First-principles data

According to vdW-DF3-opt2, hexagonal MgHgI2 [P6_3/mmc, No. 194] has a formation energy of -1.0 eV/atom.

At the rev-vdW-DF2 level, Ta2Nb4Mo3W3 [Cm] (remark: doubtful: it includes the strain energy of another functional's geometry) shows a formation energy of -0.1 eV/atom.

According to PET-MAD-S 1.6+D3(BJ) (machine-learned potential), tetragonal Ba2PtSe [P4/mmm, No. 123] has a formation energy of -1.5 eV/atom.

According to RPA@r2SCAN, monoclinic NaBO2 [C2/c, No. 15] has a formation energy of -2.4 eV/atom. In the lab, NaBO2 (R-3c) shows a formation enthalpy of -977 kJ/mol (298 K).